{"compound": "Pt at an Ta site in a-Ta50C25N25", "system": "site-averaged", "method": "DFT (r2SCAN)", "remark": "not checked against measurements; a learned potential made the glass; some hops end in hardly any well; some hops differ from the host atom's; sites were chosen for an easy hop of the host's atom", "excess activation energy of vacancy-mediated hopping over Ta's own (hop barrier difference less vacancy binding) [eV]": -0.49}